Computed values

[PBEsol] monoclinic Ba4Cd2Bi3As (Cm): transverse speed of sound in a polycrystal = 1.574 km/s, elastic Debye temperature = 157.2 K
[r2SCAN] trigonal AlIn3O4F4 (P3m1): transverse speed of sound in a polycrystal = 2.717 km/s, elastic Debye temperature = 375.8 K
[PBEsol] monoclinic HgTl2PbCl4 (C2/m): transverse speed of sound in a polycrystal = 1.045 km/s, elastic Debye temperature = 112.9 K
[SevenNet-l3i5 (machine-learned potential)] Mg4ZnCdO6 (C2/m): transverse speed of sound in a polycrystal = 3.950 km/s, elastic Debye temperature = 599.5 K
[PET-MAD-S 1.6 (machine-learned potential)] monoclinic Li2InAlSeS3 (Cm): transverse speed of sound in a polycrystal = 2.618 km/s, elastic Debye temperature = 311.0 K
[EAM (force field)] cubic Co3NiAl8 (Pm-3m): transverse speed of sound in a polycrystal = 3.155 km/s, elastic Debye temperature = 428.8 K
[PBEsol] orthorhombic SrCaMgAs2 (Cmc21): transverse speed of sound in a polycrystal = 2.732 km/s, elastic Debye temperature = 304.4 K
[PET-OMAD-S (machine-learned potential)] In3AlSbP3 (Pm): transverse speed of sound in a polycrystal = 2.308 km/s, elastic Debye temperature = 259.7 K
[PBEsol] monoclinic Li2HgGeS2Se2 (C2): transverse speed of sound in a polycrystal = 1.810 km/s, elastic Debye temperature = 214.3 K
[PET-MAD-S 1.6+D3(BJ) (machine-learned potential)] monoclinic Li6YLuAs4 (C2/m): transverse speed of sound in a polycrystal = 3.100 km/s, elastic Debye temperature = 398.6 K
[PET-OMat-S (machine-learned potential)] monoclinic Ta2Fe2MoNi (C2/m): transverse speed of sound in a polycrystal = 2.609 km/s, elastic Debye temperature = 361.4 K
[PET-OMAD-S (machine-learned potential)] Sc4NiPt3Sb4 (P-43m): transverse speed of sound in a polycrystal = 2.514 km/s, elastic Debye temperature = 305.8 K
[PBEsol] orthorhombic Mg5CdHfO8 (Immm): transverse speed of sound in a polycrystal = 3.831 km/s, elastic Debye temperature = 567.8 K
[PBEsol] orthorhombic Ga4PAs2Sb (Pmm2): transverse speed of sound in a polycrystal = 2.837 km/s, elastic Debye temperature = 327.9 K
[HISS] Pb3CdSeTe3 (Amm2): transverse speed of sound in a polycrystal = 1.485 km/s, elastic Debye temperature = 152.9 K
[PBEsol] MgSc3FeCo (I4/mmm): transverse speed of sound in a polycrystal = 3.136 km/s, elastic Debye temperature = 401.9 K
[r2SCAN] orthorhombic Nb2RuMo (Pmmm): transverse speed of sound in a polycrystal = 3.029 km/s, elastic Debye temperature = 399.9 K
[PET-OMat-S (machine-learned potential)] tetragonal Y4Rh4Pb3Si (I4mm): transverse speed of sound in a polycrystal = 2.094 km/s, elastic Debye temperature = 246.2 K
[r2SCAN] monoclinic YNbO4 (P2/c): transverse speed of sound in a polycrystal = 3.565 km/s, elastic Debye temperature = 515.3 K
[PET-MAD-S 1.6 (machine-learned potential)] triclinic Mg5ZnS2Se2Te2 (P1): transverse speed of sound in a polycrystal = 2.338 km/s, elastic Debye temperature = 261.5 K
[PBEsol] Cu2TlAlSe2S2 (P1): transverse speed of sound in a polycrystal = 2.117 km/s, elastic Debye temperature = 254.9 K
[PBEsol] CaLaNiCu (Amm2): transverse speed of sound in a polycrystal = 1.877 km/s, elastic Debye temperature = 222.8 K
[PBEsol] InAlB2N4 (Pm): transverse speed of sound in a polycrystal = 4.978 km/s, elastic Debye temperature = 794.1 K
[PBEsol] Cu3Sc3SiSe8 (P-4) (remark: doubtful: two programs disagree under PBEsol): transverse speed of sound in a polycrystal = 1.050 km/s, elastic Debye temperature = 123.8 K